Within DFT (r2SCAN), orthorhombic Ti3GeO8 in C222 is found to have an isotropic shear modulus μ (Hill approximation) of 69.82 GPa, a Young's modulus E in the Hill approximation of 187.6 GPa, a Γ-point frequency of the computational cell's topmost phonon branch of 826.3 cm^-1, a formation energy referenced to the I41/amd phases of TiO2 and GeO2 of 8.627 meV per atom, a νH of 0.343 and a longitudinal acoustic velocity (polycrystalline average) of 8.310 km/s.

AgCuCdSnSe2S2 in P1 was studied in PET-OMat-S (machine-learned potential), where its isotropic shear modulus μ (Hill approximation) equals 17.54 GPa, its Young's modulus E in the Hill approximation equals 47.24 GPa, its Γ-point frequency of the computational cell's topmost phonon branch equals 287.9 cm^-1, its formation energy referenced to the I-4 phases of AgCuCdSnSe4 and AgCuCdSnS4 equals 1.602 meV per atom, its νH equals 0.347 and its longitudinal acoustic velocity (polycrystalline average) equals 3.806 km/s.

Within DFT (PBEsol), CaRu2O6 in P-31m is found to have an isotropic shear modulus μ (Hill approximation) of 43.42 GPa, a Young's modulus E in the Hill approximation of 114.4 GPa, an elastic tensor component C11 of 230.2 GPa, an elastic tensor component C12 of 136.3 GPa, an elastic tensor component C13 of 65.20 GPa and an elastic tensor component C33 of 93.88 GPa.

Within DFT (PBEsol), trigonal InHgCsI6 in P312 is found to have an isotropic shear modulus μ (Hill approximation) of 3.03 GPa, a Young's modulus E in the Hill approximation of 8.29 GPa, an elastic tensor component C11 of 18.14 GPa, an elastic tensor component C12 of 10.29 GPa and an elastic tensor component C13 of 7.82 GPa.

Within PET-OMat-S+D3(BJ) (machine-learned potential), Ba2SrV2O8 in R-3m is found to have an isotropic shear modulus μ (Hill approximation) of 32.21 GPa, a Young's modulus E in the Hill approximation of 84.74 GPa, an elastic tensor component C11 of 107.4 GPa, an elastic tensor component C12 of 48.19 GPa, an elastic tensor component C13 of 56.59 GPa and an elastic tensor component C33 of 170.6 GPa.

Within PET-OMat-S (machine-learned potential), WNi3Zn2 in P4/mmm is found to have an isotropic shear modulus μ (Hill approximation) of 77.10 GPa, a Young's modulus E in the Hill approximation of 201.4 GPa, an elastic tensor component C11 of 283.9 GPa, an elastic tensor component C12 of 112.6 GPa, an elastic tensor component C13 of 142.1 GPa and an elastic tensor component C33 of 206.3 GPa.

Within PET-OMat-S+D3(BJ) (machine-learned potential), Ga3In2As4Sb in R3m is found to have an isotropic shear modulus μ (Hill approximation) of 26.94 GPa, a Young's modulus E in the Hill approximation of 69.36 GPa, an elastic tensor component C11 of 90.24 GPa, an elastic tensor component C12 of 34.96 GPa, an elastic tensor component C13 of 32.45 GPa and an elastic tensor component C33 of 110.2 GPa.

orthorhombic ordered SrRu2SiAs0.5P0.5 in Amm2 was studied in PET-OMat-S (machine-learned potential), where its isotropic shear modulus μ (Hill approximation) equals 62.81 GPa, its Young's modulus E in the Hill approximation equals 148.8 GPa, its Γ-point frequency of the computational cell's topmost phonon branch equals 392.2 cm^-1, its formation energy referenced to the I4mm phases of SrRu2SiP and SrRu2SiAs equals 0.427 meV per atom, its νH equals 0.185 and its longitudinal acoustic velocity (polycrystalline average) equals 4.966 km/s.

hexagonal BaKSb in P6_3/mmc was studied in PET-OMAD-S (machine-learned potential), where its isotropic shear modulus μ (Hill approximation) equals 15.45 GPa, its Young's modulus E in the Hill approximation equals 38.00 GPa, its elastic tensor component C11 equals 43.33 GPa, its elastic tensor component C12 equals 23.67 GPa, its elastic tensor component C13 equals 7.73 GPa and its elastic tensor component C33 equals 46.91 GPa.

rhombohedral Sc4Ba3O9 in R-3 was studied in MACE-MPA-0 (machine-learned potential), where its isotropic shear modulus μ (Hill approximation) equals 62.25 GPa, its Young's modulus E in the Hill approximation equals 159.2 GPa, its elastic tensor component C11 equals 227.6 GPa, its elastic tensor component C12 equals 79.98 GPa, its elastic tensor component C13 equals 50.25 GPa and its elastic tensor component C33 equals 264.8 GPa.

Within MACE-MPA-0 (machine-learned potential), cubic Cu3V in Pm-3m is found to have an isotropic shear modulus μ (Hill approximation) of 43.01 GPa, a Young's modulus E in the Hill approximation of 115.6 GPa, an elastic tensor component C11 of 142.8 GPa, an elastic tensor component C12 of 113.9 GPa, an elastic tensor component C44 of 85.76 GPa and a νH of 0.344.

tetragonal GaAuTe2 in I-42d was studied in PBEsol+SOC, where its isotropic shear modulus μ (Hill approximation) equals 20.32 GPa, its Young's modulus E in the Hill approximation equals 54.24 GPa, its elastic tensor component C11 equals 72.41 GPa, its elastic tensor component C12 equals 46.76 GPa, its elastic tensor component C13 equals 45.99 GPa and its elastic tensor component C33 equals 69.58 GPa.

Within DFT (PBEsol), Sc3Y2N5 in Immm is found to have an isotropic shear modulus μ (Hill approximation) of 143.8 GPa, a Young's modulus E in the Hill approximation of 345.1 GPa, a νH of 0.200, a longitudinal acoustic velocity (polycrystalline average) of 8.661 km/s, an isotropic aggregate VS of 5.302 km/s and a θD from elastic constants of 752.4 K.

Within hybrid DFT (HSE06), orthorhombic BiLi2Cs in Pmmn is found to have an isotropic shear modulus μ (Hill approximation) of 9.40 GPa, a Young's modulus E in the Hill approximation of 23.28 GPa, a Γ-point frequency of the computational cell's topmost phonon branch of 377.7 cm^-1, a νH of 0.238, a longitudinal acoustic velocity (polycrystalline average) of 2.493 km/s and an isotropic aggregate VS of 1.461 km/s.

RbAlSbH in R3m was studied in PET-MAD-S 1.6 (machine-learned potential), where its isotropic shear modulus μ (Hill approximation) equals 17.40 GPa, its Young's modulus E in the Hill approximation equals 43.19 GPa, its elastic tensor component C11 equals 60.75 GPa, its elastic tensor component C12 equals 20.97 GPa, its elastic tensor component C13 equals 11.14 GPa and its elastic tensor component C33 equals 46.73 GPa.

Within PET-OMAD-S (machine-learned potential), tetragonal Al2PdRu in P4/mmm is found to have an isotropic shear modulus μ (Hill approximation) of 96.31 GPa, a Young's modulus E in the Hill approximation of 245.8 GPa, a Γ-point frequency of the computational cell's topmost phonon branch of 332.7 cm^-1, a νH of 0.276, a longitudinal acoustic velocity (polycrystalline average) of 6.206 km/s and an isotropic aggregate VS of 3.450 km/s.